Mn3MoN4 (P63/mmc)
functional: r2SCAN
maximum local magnetic moment: 3.72 Bohr magnetons
energy of the lowest non-ferromagnetic order relative to the ferromagnetic state: -159 meV per magnetic atom

Tl2YCuSe3 (P63/mmc)
functional: r²SCAN+rVV10
bulk modulus K: 49 GPa

MnCo2Si2 (C2/m)
functional: r2SCAN
formation energy: -0.24 eV/atom

Zr4VMn6Si (P-3m1)
functional: r2SCAN
bulk modulus K: 91 GPa

PZT 50/50 (I4mm)
functional: r2SCAN
net magnetic moment μ: 0.00 Bohr magnetons per atom

CsFeSe2 (C2/c)
functional: r2SCAN
bulk modulus K: 16 GPa

La2YCuO5 (P21/m)
functional: r2SCAN
volume per atom: 17.2 A^3/atom

NaLi3Sr2S4 (P4/nmm)
functional: r²SCAN+rVV10
theoretical bandgap: 2.93 eV

CaAlSn (P63/mmc)
functional: r2SCAN
volume per atom: 25.9 A^3/atom

ScRhCu2 (P3)
functional: r2SCAN
volume per atom: 14.1 A^3/atom

KLiS (P4/nmm)
functional: r²SCAN+rVV10
net magnetic moment μ: 0.00 Bohr magnetons per atom

Li2PdH2 (I4/mmm)
functional: r2SCAN
theoretical bandgap: 0.00 eV

TlZn2AuO4 (R-3m)
functional: r2SCAN
remark: with spin-orbit coupling
ΔE vs. competing phases: 36 meV atom⁻¹

Hf3B (P-6m2)
functional: r2SCAN
volume per atom: 17.6 A^3/atom

PaZr3Re6Os2 (P3m1)
functional: r2SCAN
formation energy: -0.36 eV/atom

TiNb5C4 (C2/m)
functional: r2SCAN
net magnetic moment μ: 0.00 Bohr magnetons per atom